DFT results

Formula; Case; Functional; Result
the gas-phase ligand exchange RuF5 + Al(C2H5)3 → Ru(C2H5)F4 + Al(C2H5)2F; -; ωB97X-D3(BJ); "distance between the Ru and F atoms of the reacting bond in the first reactant 1.83 Å; Mayer bond order of the reacting Ru-F bond in the first reactant 0.89; Hirshfeld partial charge on the Ru atom of the first reactant 1.02 e; internuclear distance of the reacting Al–C bond in the second reactant 1.96 Å; MBO of the reacting Al–C bond in reactant 2 1.03; Hirshfeld (stockholder) charge of aluminum in the second reactant 0.57 e"
insertion channel of the gas-phase SiCl₂ + RuOF₄ reaction leading to RuO(SiCl₂F)F₃; -; ωB97X-D3(BJ); "distance between the Ru and F atoms of the reacting bond in the first reactant 1.83 Å; Mayer bond order of the reacting Ru-F bond in the first reactant 0.83; Hirshfeld partial charge on the Ru atom of the first reactant 1.00 e"
gas-phase silylation reaction RuF₅ + SiH₂Cl₂ → Ru(SiHCl₂)F₄ + HF; -; ωB97X-D3(BJ); "distance between the Ru and F atoms of the reacting bond in the first reactant 1.83 Å; Mayer bond order of the reacting Ru-F bond in the first reactant 0.89; Hirshfeld partial charge on the Ru atom of the first reactant 1.02 e; internuclear distance of the reacting H–Si bond in the second reactant 1.47 Å; MBO of the reacting H–Si bond in reactant 2 0.94"
reactant complex of the gas-phase protolysis RuOF₄ + (CH₃)₃CNH₂ → RuO((CH₃)₃CNH)F₃ + HF; singlet; ωB97X-D3(BJ); "Ru–F separation for the bond that undergoes scission in the reaction 1.87 Å; Mayer bond order of the Ru–F bond broken in the reaction 0.78; H–N separation for the bond that undergoes scission in the reaction 1.02 Å; Mayer bond order of the H–N bond broken in the reaction 0.94; d(Ru–N) for the bond formed by the reaction 2.13 Å; Mayer bond order of the new Ru–N bond made by the reaction 0.60"